First-principles data

fluorite-type cobalt disilicide by PET-OMat-S (machine-learned potential) -> total-energy difference E − E_Cmce -26.21 meV/atom
SnO (space group Pmn21) by LDA (remark: doubtful: it includes the strain energy of another functional's geometry) -> total-energy difference E − E_Cmce -37.84 meV/atom